Computed values

freestanding (110)-oriented rutile TiO2 (P42/mnm) film 6 cation layers thick, Nd-doped on Ti sites in a 2×1 cell, 2 Nd and 1 O vacancy per 38 Å² cell, bare, dopants in the outermost cation layer by r2SCAN+rVV10 (remark: not checked against measurements) => solution energy (taking up hexagonal Nd2O3 and giving off rutile TiO2) 0.315 eV per Nd, change in E_vac(dopant side) − E_vac(far side) due to doping 0.08 eV